* Au3Cu2, (001) film, t_film ≈ 13 Å, surface ∥ parent {111}_tet, Ag replacing the outermost Au: r²SCAN work function 4.07 eV
* RhCu8 [I4/mmm, tetragonal]: r²SCAN formation energy 0.01 eV per atom